Simulation summary

crystal  space group  system  theory  remark  ω_max(Γ) [cm-1]
BaSi4O9  C2, #5  in the PbSi4O9 lattice  PBEsol  without LO-TO splitting  1028
Ti2Al3  P4/m, #83  -  HSE06  without LO-TO splitting  349